t-phase (P42/nmc) Hf0.5Zr0.5O2 with Y and Ce dopants on 6.25% and 3.12% of the cation sites and compensating vacancies on 1.56% of the O sublattice (zero external stress, random alloy modelled by one Zr15Hf14Y2CeO63 SQS) was studied in r2SCAN+rVV10, where its density equals 8.003 g/cc and its effective polar phonon frequency equals 210 1/cm.

an added Rh atom in a-W4N (largest-void insertion with ionic relaxation, mean of the per-site values) was studied in PBEsol on r2SCAN geometries (remark: the same calculation in r2SCAN missed its lab check; a learned potential made the glass; single hops understate the barrier to diffusion), where its lowest hopping barrier (single jump) equals 1.94 eV and its transition-state solution energy for the easiest hop, relative to bulk rhodium equals 2.26 eV.

Within r2SCAN+rVV10, anatase TiO2 with 1 Sc for Ti and 1 F for O in 16 formula units (lowest arrangement found, stress-free) (remark: this method missed its lab check; these methods wrongly put other TiO2 phases below rutile) is found to have an energy with the rutile phase taken as zero of 10.5 meV per formula unit.

Within RPA+rSE@PBEsol//r2SCAN+rVV10, AlMe2Cl adsorbed on aminated monoclinic HfO2(001), with 3.8 bridging NH2 and 3.8 bridging OH per nm² (non-dissociative adsorption, θ = 0.95 nm⁻²) (remark: not checked against measurements; counts from the monomer, though the vapour can be largely dimers; the surface is metastable, as it has a lower form) is found to have an adsorption energy (negative if bound) of -2.05 eV.

Within HSE, tin on the selenium site in 2H-MoSe2 (remark: a further charge may be stable) is found to have a highest stable defect charge state of 0.00 e and a lowest stable charge state of -2 e.

The reaction [C5H7O2]* + Hf(NMe2)4 → NMe2* + [C5H7O2]Hf(NMe2)3 (Hf(NMe2)4 = tetrakis(dimethylamido)hafnium) at a full inhibitor layer of acetylacetone (enol) (bound by Hacac + NH2* → C5H7O2* + NH3; 3.4 per nm²), less one molecule per cell, on amorphous Si3N4, surface groups: 4.3 NH2/nm² + 4.3 NH/nm² (in-plane cell area 1.16 nm², pressure of the gas 10 Pa) was studied in transition-state theory on optB88-vdW//r2SCAN+rVV10 (remark: not checked against measurements; from a constrained structure, not a true saddle; its edge-sharing tetrahedra may be unusually reactive; one patch of a glass that a learned potential made; the slab has a lower form; with estimated vibrations), where its log10 of the surface reaction rate constant relative to the adsorbed state, k in s⁻¹, T = 250 °C equals -25.8.

Tin on the zirconium site in monoclinic ZrO2 (charge +1, spin 1/2, about C1 symmetry, nucleus: O with 3 Zr at 2.05 to 2.22 Å, 2.65 Å from the atom with the most spin) was studied in r2SCAN on HSE06 geometries, where its ¹⁷O quadrupole coupling constant equals -2.09 MHz and its net unpaired spin inside the atomic Voronoi polyhedron equals 0.108 electrons.

Within r²SCAN, a defect pair of gold on a lattice site and an interstitial oxygen atom in Si (q = -1, point group Cs) is found to have an average O–Si bond length (2 bonds of the defect O, 64-site supercell, single k-point) of 1.621 Å and a total magnetic moment (spin contribution) of 0 Bohr magnetons.